Relaxed structures from a DFT study of Si on C's site near the interface of SiO2 on the polar faces of 4H-SiC (model 3)

They can include metastable forms and reference structures, such as a clean host or a free molecule. Learned potentials proposed many of the starting structures, and made any amorphous part.

A periodic cell (C181H16O124Si239, charge +2), relaxed in HSE06:
560
Lattice="10.6704 11.089 0 -11.524 11.089 0 -0.2774 0.1456 26.3739" pbc="T T T"
C 4.113 4.491 0.607
C 3.271 7.482 0.59
C 3.689 15.586 0.61
C 2.843 18.575 0.595
C -0.974 3.013 0.734
C 1.147 5.221 0.748
C -5.594 9.646 0.686
C 5.504 9.645 0.68
C -3.495 11.877 0.678
C 7.601 11.879 0.674
C -6.499 12.612 0.705
C 4.598 12.617 0.703
C -1.398 14.101 0.736
C -4.395 14.85 0.682
C 6.703 14.855 0.681
C 0.033 0.055 0.753
C 1.951 2.182 0.751
C -1.808 5.968 0.799
C -4.79 6.71 0.769
C 6.307 6.707 0.762
C 0.328 8.172 0.794
C -2.591 8.978 0.819
C 8.508 8.98 0.814
C -8.691 10.412 0.838
C 2.408 10.413 0.834
C -0.393 11.143 0.753
C 1.526 13.273 0.75
C 0.724 16.31 0.751
C -2.23 17.054 0.793
C -0.097 19.261 0.796
Si -7.815 13.837 1.234
Si 3.282 13.842 1.236
Si 0.719 3.497 1.336
Si -2.255 4.243 1.323
Si 2.86 5.738 1.26
Si -6.091 7.942 1.304
Si 5.007 7.94 1.295
Si -6.915 10.883 1.284
Si 4.183 10.887 1.276
Si -1.757 12.352 1.277
Si 9.34 12.354 1.274
Si -4.791 13.114 1.31
Si 6.307 13.118 1.308
Si 0.295 14.587 1.339
Si -2.681 15.33 1.32
Si -5.682 16.067 1.298
Si 5.415 16.071 1.304
Si 2.435 16.83 1.267
Si -3.498 18.291 1.339
Si -0.112 6.456 1.367
Si -3.075 7.205 1.352
Si 2.024 8.659 1.367
Si -0.875 9.446 1.405
Si -3.927 10.182 1.369
Si 7.172 10.185 1.361
Si -0.535 17.544 1.367
Si 1.598 19.748 1.375
Si -1.299 20.535 1.405
Si -9.904 11.634 1.623
Si 1.194 11.636 1.621
C 0.739 3.497 3.229
C -2.247 4.237 3.22
C 2.879 5.727 3.175
C -3.085 7.216 3.238
C -6.092 7.94 3.203
C 5.007 7.942 3.194
C -3.936 10.161 3.243
C 7.164 10.167 3.234
C -6.934 10.885 3.201
C 4.165 10.891 3.194
C -1.799 12.364 3.204
C 9.298 12.366 3.201
C -4.802 13.108 3.202
C 6.297 13.112 3.201
C -7.805 13.845 3.163
C 3.291 13.851 3.167
C 0.316 14.588 3.233
C -2.675 15.324 3.217
C -5.669 16.065 3.191
C 5.428 16.069 3.197
C 2.454 16.819 3.181
C -3.508 18.302 3.224
C -0.103 6.459 3.253
C 2.034 8.667 3.257
C -0.927 9.425 3.284
C -0.528 17.547 3.253
C 1.609 19.754 3.263
C -1.351 20.515 3.284
C -9.915 11.631 3.415
C 1.184 11.636 3.412
Si 2.453 3.993 3.81
Si -3.526 5.475 3.836
Si 4.581 6.212 3.81
Si -4.38 8.431 3.847
Si 6.729 8.435 3.822
Si 3.739 9.174 3.84
Si -5.228 11.384 3.844
Si 5.87 11.389 3.837
Si -3.09 13.597 3.832
Si 8.008 13.599 3.832
Si -6.093 14.341 3.811
Si 5.005 14.346 3.815
Si 2.027 15.091 3.824
Si -3.953 16.562 3.827
Si 4.152 17.304 3.829
Si 0.306 1.792 3.901
Si -0.537 4.736 3.857
Si 1.604 6.943 3.855
Si -1.376 7.696 3.877
Si -7.359 9.166 3.858
Si 0.759 9.891 3.929
Si -2.224 10.652 3.869
Si 8.877 10.654 3.863
Si -8.184 12.133 3.881
Si 2.914 12.14 3.879
Si -0.122 12.884 3.902
Si -0.964 15.825 3.855
Si 1.18 18.032 3.866
Si -1.8 18.785 3.869
Si 0.337 20.973 3.94
C 2.456 3.983 5.713
C -3.522 5.475 5.736
C 4.587 6.214 5.711
C -4.379 8.426 5.744
C 6.738 8.434 5.712
C 3.74 9.179 5.739
C -5.228 11.38 5.741
C 5.87 11.384 5.738
C -3.093 13.6 5.735
C 8.007 13.602 5.736
C -6.087 14.341 5.718
C 5.011 14.345 5.719
C 2.03 15.09 5.731
C -3.952 16.563 5.73
C 4.156 17.304 5.728
C 0.317 1.786 5.785
C -0.526 4.74 5.757
C 1.61 6.951 5.755
C -1.378 7.695 5.774
C -7.361 9.169 5.755
C 0.748 9.912 5.804
C -2.234 10.648 5.765
C 8.869 10.65 5.759
C -8.198 12.128 5.77
C 2.898 12.136 5.771
C -0.113 12.88 5.785
C -0.958 15.829 5.752
C 1.181 18.038 5.761
C -1.805 18.784 5.764
C 0.331 20.988 5.816
Si 2.884 5.697 6.319
Si 5.039 7.944 6.296
Si 7.16 10.153 6.348
Si -4.805 13.106 6.343
Si 6.293 13.115 6.341
Si -2.665 15.33 6.347
Si -5.663 16.067 6.334
Si 5.436 16.073 6.343
Si -3.513 18.288 6.345
Si 0.754 3.51 6.376
Si -2.236 4.245 6.352
Si -0.096 6.465 6.384
Si -3.092 7.199 6.364
Si -6.086 7.933 6.365
Si 2.029 8.685 6.357
Si -0.96 9.417 6.405
Si -3.946 10.146 6.365
Si -6.929 10.887 6.376
Si 4.167 10.899 6.37
Si -9.916 11.638 6.396
Si 1.177 11.65 6.395
Si -1.816 12.374 6.378
Si 9.284 12.375 6.374
Si -7.786 13.852 6.358
Si 3.31 13.866 6.363
Si 0.326 14.606 6.378
Si 2.458 16.809 6.369
Si -0.524 17.553 6.378
Si 1.612 19.755 6.403
Si -1.382 20.503 6.4
C -2.224 4.25 8.239
C 2.882 5.685 8.213
C 5.058 7.948 8.18
C 7.16 10.143 8.246
C -4.81 13.103 8.231
C 6.29 13.11 8.229
C -7.796 13.847 8.246
C 3.301 13.864 8.249
C -2.66 15.336 8.235
C -5.67 16.068 8.237
C 5.434 16.074 8.233
C -3.508 18.291 8.239
C 0.763 3.509 8.274
C -0.081 6.477 8.29
C -3.082 7.202 8.252
C -6.09 7.928 8.257
C 2.021 8.702 8.257
C -0.952 9.423 8.304
C -3.944 10.138 8.257
C -6.939 10.881 8.26
C 4.156 10.895 8.268
C -9.924 11.637 8.295
C 1.17 11.652 8.297
C -1.814 12.37 8.257
C 9.288 12.369 8.255
C 0.327 14.607 8.271
C 2.452 16.812 8.262
C -0.521 17.564 8.273
C 1.604 19.759 8.295
C -1.383 20.507 8.297
Si 3.342 7.438 8.642
Si -3.943 3.757 8.829
Si 6.314 6.705 8.823
Si 5.45 9.668 8.84
Si 7.579 11.878 8.844
Si -4.371 14.833 8.827
Si 2.036 2.27 8.915
Si -0.954 3.002 8.867
Si 4.146 4.463 8.881
Si 1.183 5.23 8.905
Si -1.797 5.981 8.88
Si -4.79 6.711 8.862
Si 0.329 8.203 8.937
Si -2.658 8.915 8.915
Si -5.656 9.649 8.879
Si -8.643 10.394 8.91
Si 2.445 10.421 8.914
Si 10.559 11.144 8.922
Si -0.542 11.153 8.928
Si -3.52 11.867 8.857
Si -6.524 12.608 8.864
Si 4.572 12.636 8.865
Si 1.606 13.385 8.915
Si -1.382 14.093 8.868
Si 3.723 15.581 8.882
Si 0.75 16.331 8.905
Si -2.224 17.063 8.864
Si 2.878 18.524 8.915
Si -0.1 19.283 8.936
Si -3.08 20.004 8.901
C -3.936 3.76 10.694
C -4.779 6.713 10.74
C 5.436 9.683 10.745
C -3.527 11.855 10.731
C 7.568 11.869 10.721
C -6.529 12.582 10.749
C -1.385 14.086 10.75
C -4.371 14.837 10.693
C -5.206 17.783 10.718
C -0.963 2.984 10.75
C 1.155 5.212 10.826
C -1.774 5.988 10.768
C -2.654 8.906 10.832
C -5.66 9.635 10.764
C -8.65 10.397 10.806
C 2.42 10.502 10.824
C 10.544 11.15 10.835
C -0.554 11.169 10.845
C 4.56 12.638 10.753
C -9.487 13.358 10.83
C 1.602 13.421 10.828
C -7.372 15.484 10.791
C 3.714 15.585 10.777
C 0.74 16.345 10.806
C -2.208 17.066 10.755
C 2.867 18.521 10.825
C -3.078 19.992 10.825
Si 3.159 7.391 10.863
C 0.312 8.226 10.877
C -0.1 19.3 10.859
Si -2.22 4.251 11.31
Si -5.228 4.99 11.299
Si -4.812 13.096 11.274
Si 6.287 13.126 11.276
Si -2.654 15.329 11.303
Si -5.661 16.039 11.31
Si 0.717 3.471 11.426
Si -3.08 7.159 11.436
Si -6.078 7.91 11.385
Si -3.959 10.139 11.384
Si 7.194 10.171 11.387
Si -6.931 10.865 11.389
Si 4.151 10.932 11.403
Si -9.926 11.63 11.438
Si -1.875 12.393 11.429
Si 9.236 12.379 11.424
Si 0.294 14.632 11.411
Si -3.456 18.248 11.444
Si -0.091 6.48 11.484
Si 5.349 8.027 11.484
Si -9.051 8.692 11.486
Si -0.99 9.469 11.531
Si 1.142 11.725 11.451
Si -7.759 13.788 11.477
Si 3.323 13.887 11.472
Si 2.439 16.798 11.471
Si -0.511 17.576 11.463
Si -1.371 20.528 11.512
Si 2.836 5.397 11.673
Si 1.876 8.952 11.683
C -2.191 4.261 13.131
C -5.247 4.992 13.112
C -4.822 13.084 13.081
C 6.28 13.094 13.083
C -2.633 15.35 13.122
C -5.686 16.075 13.118
C 0.7 3.507 13.31
C -6.077 7.878 13.256
C 4.99 7.886 13.271
C -3.973 10.112 13.256
C 7.127 10.116 13.254
C -6.919 10.874 13.273
C 4.178 10.901 13.28
C -9.932 11.67 13.32
C 1.153 11.705 13.339
C 9.165 12.391 13.34
C 0.264 14.63 13.29
C -0.069 6.495 13.393
C -3.078 7.11 13.359
C -9.024 8.723 13.415
C -1.929 12.403 13.357
C 2.428 16.774 13.425
C -0.5 17.586 13.381
C -3.511 18.195 13.358
C -0.966 9.477 13.489
C -7.74 13.848 13.467
C 3.357 13.884 13.453
C -1.384 20.552 13.468
C 2.841 5.613 13.576
C 2.028 8.781 13.561
Si 0.221 1.779 13.845
Si -4.37 8.353 13.839
Si -5.216 11.42 13.77
Si 5.888 11.445 13.775
Si -3.258 13.747 13.848
Si -2.825 2.665 13.853
Si -0.591 4.76 13.903
Si -3.57 5.27 13.872
Si 4.628 6.109 13.899
Si 6.772 8.372 13.871
Si -8.178 12.089 13.932
Si 2.909 12.137 13.932
Si -0.212 12.918 13.855
Si -5.888 14.375 13.888
Si 5.213 14.403 13.883
Si -1.031 15.863 13.891
Si -4.001 16.341 13.881
Si 4.197 17.23 13.86
Si -1.402 7.693 14.02
Si -7.249 9.154 13.959
Si 3.831 9.208 14.002
Si -2.35 10.676 14.003
Si 8.777 10.672 13.999
Si 1.947 15.025 14.036
Si 1.221 18.094 14.035
Si -1.809 18.78 14.016
Si 2.365 3.849 14.127
Si 1.613 6.998 14.096
Si -10.296 9.984 14.065
Si 0.744 10.053 14.154
C -3.943 3.736 15.093
C -4.377 14.815 15.093
O 0.039 1.822 15.45
O 6.023 11.65 15.385
O -5.089 11.654 15.379
O -0.869 4.844 15.53
O 4.922 5.975 15.491
H -1.411 7.66 15.501
O -4.4 8.248 15.46
O 6.701 8.258 15.475
O 2.969 11.914 15.546
O -0.352 13.002 15.464
O -1.365 15.942 15.512
O 4.415 17.014 15.466
H -1.854 18.755 15.495
O -6.875 9.136 15.583
O 4.242 9.146 15.607
O -2.663 10.685 15.629
O 8.447 10.679 15.622
O -8.14 11.915 15.551
O 2.008 3.544 15.729
O 1.712 7.193 15.724
O -10.098 10.213 15.706
O 1.607 14.762 15.662
O 1.355 18.313 15.662
O 0.914 10.333 15.781
H -3.941 3.732 16.177
H -4.37 14.805 16.177
Si -5.557 8.735 16.485
Si 5.557 8.756 16.517
Si -4.011 11.105 16.453
Si 7.113 11.12 16.457
Si 0.57 13.793 16.525
Si 0.938 2.575 16.553
Si -9.151 11.219 16.606
Si 1.932 11.31 16.634
Si -0.588 4.859 17.126
Si 4.744 6.056 17.093
Si -1.046 16.016 17.1
Si 4.263 17.124 17.065
Si 1.427 17.871 17.223
Si 1.858 6.724 17.272
O -4.817 9.946 17.264
O 6.311 9.963 17.277
O -9.898 12.46 17.355
O 1.282 12.616 17.35
O -0.088 3.368 17.513
O 3.205 5.882 17.463
O -5.899 7.52 17.489
O 5.232 7.545 17.524
O -3.635 12.29 17.457
O 7.489 12.302 17.461
O -0.441 14.573 17.509
O 0.125 17.018 17.451
O 2.725 16.965 17.47
O 0.647 5.759 17.552
O -8.375 10.515 17.814
O 2.679 10.559 17.831
O 5.054 15.935 17.787
O -5.988 15.955 17.806
O -1.765 5.519 18.016
O -2.221 16.62 18.034
O 1.399 18.946 18.425
O 1.817 7.819 18.451
Si -3.918 12.744 18.962
Si 7.177 12.763 18.962
O -4.469 14.261 19.009
O 6.602 14.268 18.99
Si -5.775 15.187 19.216
Si 5.286 15.184 19.199
O -0.595 7.646 19.432
Si -8.507 10.534 19.432
Si 2.565 10.537 19.449
O -1.011 18.754 19.434
Si -1.484 6.275 19.453
Si -1.907 17.388 19.46
O -7.038 14.267 19.628
O 4.035 14.252 19.625
Si 0.899 8.211 19.745
O -4.995 11.767 19.683
O 6.108 11.772 19.679
Si 0.489 19.317 19.73
O -9.931 9.837 19.842
O 1.15 9.819 19.849
O -2.519 12.659 19.767
O 8.57 12.699 19.779
O -7.257 9.623 19.924
O 3.826 9.622 19.912
O -2.936 6.686 19.997
O -8.446 12.037 20.046
O -3.353 17.813 20.015
O 2.621 12.029 20.084
O -5.121 5.216 20.325
O -5.514 16.306 20.344
O -0.705 5.172 20.36
O -1.126 16.285 20.365
O -5.227 7.863 20.521
O 5.854 7.863 20.513
Si -4.333 6.548 20.786
Si -7.667 13.273 20.757
Si 3.416 13.272 20.768
Si -4.752 17.656 20.796
Si -6.317 8.938 21.048
Si 4.765 8.939 21.04
O 1.339 7.62 21.194
O 0.939 18.721 21.175
Si -5.239 11.69 21.296
Si 5.854 11.691 21.291
Si -2.456 12.754 21.374
Si 8.629 12.771 21.387
O -5.504 10.161 21.749
O 5.579 10.161 21.738
O -6.492 12.63 21.667
O 4.602 12.631 21.664
O -8.591 14.147 21.744
O -1.67 3.174 21.828
Si -0.742 4.486 21.822
O -2.07 14.247 21.793
O 2.504 14.152 21.759
Si -1.167 15.574 21.815
O 3.793 8.147 22.046
O -1.402 11.715 22.004
O 9.694 11.735 22.005
O -3.913 12.328 21.967
O 7.177 12.323 21.971
O 2.797 5.705 22.096
O -7.286 8.147 22.057
O 2.374 16.801 22.101
Si 2.463 7.277 22.309
Si 2.046 18.375 22.306
O 0.702 4.143 22.423
O -3.984 6.36 22.357
O 0.276 15.247 22.43
O -4.413 17.488 22.37
Si 2.3 4.255 22.616
Si 1.874 15.355 22.625
O -1.452 5.543 22.792
O -1.903 16.602 22.796
O -2.333 9.614 23.276
O 8.757 9.633 23.273
Si -2.846 5.98 23.428
Si -3.278 17.083 23.435
Si -1.594 11.044 23.451
Si 9.502 11.06 23.451
O 2.023 7.59 23.873
O 1.596 18.691 23.868
O -11.225 11.041 24.122
O -0.125 11.036 24.122
O 2.703 4.186 24.2
O 2.278 15.286 24.208
O -2.45 7.26 24.31
O -2.843 18.363 24.301
Si -3.033 8.73 24.434
Si -3.448 19.824 24.431
O -3.334 4.898 24.495
O -4.639 8.636 24.537
O 6.471 8.619 24.542
O -2.503 11.894 24.47
O 8.594 11.916 24.469
O -3.797 16.027 24.511
O -6.261 15.185 24.625
O 4.846 15.22 24.621
O -7.133 9.112 24.702
O 3.974 9.095 24.695
O -5.151 11.116 24.687
O 5.958 11.098 24.678
O -4.355 13.526 24.672
O 6.699 13.513 24.675
O 4.081 6.391 24.769
O 3.651 17.496 24.774
Si 3.909 4.809 25.108
Si -7.926 7.733 25.057
Si 3.177 7.72 25.054
Si 3.485 15.914 25.112
Si -5.712 9.681 25.203
Si 5.394 9.668 25.199
Si -3.933 12.081 25.196
Si 7.161 12.079 25.193
Si -4.775 14.963 25.202
Si 6.325 14.963 25.2
Si -10.704 11.487 25.571
Si 0.394 11.487 25.57
O 1.361 1.967 25.728
O 0.935 13.056 25.727
O -2.545 9.406 25.811
O 8.557 9.417 25.807
O -9.358 10.555 25.806
O 1.741 10.556 25.802
H -1.22 3.183 26.01
H 0.813 5.359 26.024
H -5.048 6.86 26.048
H 6.047 6.853 26.042
H -6.767 12.738 25.981
H 4.329 12.748 25.979
H -1.641 14.269 26.012
H 0.394 16.447 26.027
H -2.058 6.134 26.083
H 0.047 8.328 26.072
H -2.473 17.215 26.078
H -0.374 19.418 26.073
